Simulation summary

Within PET-MAD-S 1.6 (machine-learned potential), mercury fluoride (HgF2) (No. 62) is found to have an enthalpy of formation of -1.6 eV atom⁻¹. Experiment gives HgF2 (Fm-3m) a formation enthalpy of -400 kJ/mol (298 K).